First-principles data

Pt2NiCu5 [R3m], (11-20) surface, 5.3 Å film by optB88-vdW -> magnetic moment per atom 0.10 Bohr magnetons per atom
zirconium vanadium tin selenide ZrVSnSe₆ [No. 8] by HSE06+D3(BJ) -> magnetic moment per atom 0.13 Bohr magnetons per atom
Ta-Co-Ga compound TaCo₂Ga [No. 225], (110) slab, 6.2 Å slab by DFT (PBEsol) -> magnetic moment per atom 0.00 Bohr magnetons per atom
Ta-Au compound TaAu, (101) film, t_film ≈ 12 Å, surface ∥ parent {111}_cubic, outermost Ta → V by DFT (PBEsol) -> magnetic moment per atom 0.45 Bohr magnetons per atom
FeSb₂O₆ [No. 136] by N12 -> magnetic moment per atom 0.46 Bohr magnetons per atom
Zr6PdSe2, (10-10) film, about 13 Å thick (on the ordered crystal's own axes), with Ti for the outermost Zr by hybrid DFT (HSE06) -> magnetic moment per atom 0.26 Bohr magnetons per atom
Sc₂CuS₂Te₂O₁₄ [No. 2] by hybrid DFT (HSE06) -> magnetic moment per atom 0.05 Bohr magnetons per atom
FeCoNi4 [Pmm2], (110) surface, 6.0 Å film by hybrid DFT (HSE06) -> magnetic moment per atom 1.41 Bohr magnetons per atom
iron germanide Fe₃Ge [No. 221], (311) slab, 6.5 Å slab by DFT (r2SCAN) -> magnetic moment per atom 2.00 Bohr magnetons per atom
ordered MnAl₀.₇₅Ga₂.₂₅ [No. 10] by MVS -> magnetic moment per atom 0.25 Bohr magnetons per atom
lead hafnium ruthenium oxide Pb₂HfRuO₆ [No. 87], (100) slab, 8.5 Å slab by HSEsol -> magnetic moment per atom 0.20 Bohr magnetons per atom
Hf-Cr-Fe-Al compound HfCrFeAl [No. 216], (110) slab, 8.6 Å slab by DFT-LDA (remark: doubtful) -> magnetic moment per atom 0.79 Bohr magnetons per atom
triiron silicide [No. 194], (0001) slab, 6.1 Å slab by HSEsol -> magnetic moment per atom 1.98 Bohr magnetons per atom
U-Ni-Sn compound UNi₂Sn [No. 225], (110) slab, 4.5 Å slab by PBEsol+SOC -> magnetic moment per atom 0.37 Bohr magnetons per atom
strontium nickel fluoride SrNiF₄, (010) film, thickness t ≈ 7 Å (ordered-cell indices), H substitution at the outermost F sites by DFT (PBEsol) -> magnetic moment per atom 0.33 Bohr magnetons per atom
BaFeN3 [C2/m], (010) surface, 4.4 Å film by DFT (PBEsol) -> magnetic moment per atom 0.04 Bohr magnetons per atom
MnPd10 [C2/m], (001) surface, 11.8 Å film by r²SCAN+rVV10 -> magnetic moment per atom 0.70 Bohr magnetons per atom
cerium silver arsenide CeAgAs₂ [No. 129], (100) slab, 4.0 Å slab by PBEsol+SOC -> magnetic moment per atom 0.14 Bohr magnetons per atom
Cr-Mn-Ru compound CrMnRu₂ [No. 12] by DFT (PBEsol) -> magnetic moment per atom 1.20 Bohr magnetons per atom
KRuTeO₆ [No. 149] by hybrid DFT (HSE06) (remark: not the ground state) -> magnetic moment per atom 0.33 Bohr magnetons per atom
Sc-Co-Rh-Sn compound Sc₂Co₃RhSn₂ [No. 69] by hybrid DFT (HSE06) -> magnetic moment per atom 0.28 Bohr magnetons per atom
yttrium nickel fluoride Y₂NiF₈ [No. 12], (110) slab, 5.5 Å slab by DFT-LDA -> magnetic moment per atom 0.18 Bohr magnetons per atom
Mn-Ir-Pt-Sn compound Mn₄Ir₃PtSn₄ [No. 215] by optB88-vdW (remark: not the ground state) -> magnetic moment per atom 1.15 Bohr magnetons per atom
Fe-Cu-Al compound Fe₂CuAl₃ [No. 123], (110) slab, 6.1 Å slab by DFT (r2SCAN) -> magnetic moment per atom 0.77 Bohr magnetons per atom